Calculated properties

With HSE06, we obtain for Sc2Rh4Zn2B in I4/mmm a calculated energy band gap of 0.0 eV.
Calculations on Zn substituting for Al in TiCu2Al in Fm-3m (1 in 8) with r2SCAN yield an a-axis lattice constant of 5.975 angstrom, an avg. dopant–NN distance (8 neighbors) of 2.590 angstrom and a relative change in volume per atom of -0.326 %.
Calculations on AuCu4Ag2In2 in C2/m with PBEsol yield a ΔEf of 0.0 eV atom⁻¹.
Calculations on a neutral tin-on-selenium antisite (Sn_Se) in SnSSe in P63mc, no. 186 (24-atom cell) with r²SCAN+D3(BJ) (remark: doubtful: a label or description may not fit the structure that was computed) yield a calculated ε(lowest unoccupied) − ε(highest occupied) of 0.000 eV.